Calculated properties

With r2SCAN+rVV10, we obtain for GePbTe6 in No. 123 (under biaxial strain of +2.4% in the (110) plane) a theoretical band gap of 0.00 eV.
Calculations on Hf2Mn3Ni in No. 166 with PBEsol yield a density of 12.01 g/cm³, a mean distance to the nearest neighbour of 2.525 Å, a lattice constant a of 4.727 Å, a lattice constant c of 12.44 Å and a mean distance from the Ni site to its 6 nearest neighbours of 2.482 Å.
Calculations on Co3IrMo4Rh8 in No. 8 with r2SCAN+rVV10 yield a net magnetic moment of 0.29 μB/atom.
Calculations on FeP4V3 in No. 6 with PBEsol yield a net magnetic moment of 0.08 μB/atom.
Calculations on CuAlSTe in P1 with PBEsol (remark: doubtful: it relaxed to a cell whose proportions differ from the given one's by over 8%) yield a volume of 22.3 Å³/atom.
Calculations on CsCl-type RhIn in Pm-3m (+1.5% biaxial strain in the (001) plane) with r²SCAN yield a theoretical band gap of 0.00 eV.
With HSE06, we obtain for Cu2HPSe4 in No. 1 (remark: doubtful: it includes the strain energy of another functional's geometry) a formation energy of -0.16 eV/atom.
Calculations on Ag2F14Ti2Zn in No. 12 with SevenNet-l3i5 (machine-learned potential) yield a volume of 14.0 Å³/atom.
With HSE06, we obtain for ordered Mg0.2Hg0.8S in No. 156 (P3m1 site ordering, fraction of unlike pairs = 10%) a volume of 25.4 Å³/atom.
Calculations on Sc6C in P-31m with PBEsol (remark: without LO-TO splitting) yield a highest zone-center phonon frequency of 443 cm-1.
Calculations on C4H4TlI3N2 in No. 2 (P = 4 GPa) with r2SCAN+D3(BJ) (remark: doubtful) yield a hole mass (harmonic mean over directions) of 2.535 m_e.
With PET-OMat-S (machine-learned potential), we obtain for PbRu2Y3 in No. 123 a formation energy of -0.40 eV/atom.
With PET-MAD-S 1.6 (machine-learned potential), we obtain for AlInPSb in No. 17 a bulk modulus of 58 GPa.
With vdW-DF-cx, we obtain for F3NS in No. 62 a theoretical band gap of 4.84 eV.
Calculations on Sr2IrGe in R3m with r²SCAN yield a theoretical band gap of 0.00 eV.
With PET-OMat-S (machine-learned potential), we obtain for Co5Ga6 in No. 71 a shear modulus (Hill average) of 70.83 GPa, a Young's modulus (Hill average) of 183.6 GPa, a Poisson's ratio (Hill average) of 0.296, a longitudinal speed of sound in a polycrystal of 5.382 km/s, a transverse speed of sound in a polycrystal of 2.897 km/s and an elastic Debye temperature of 412.1 K.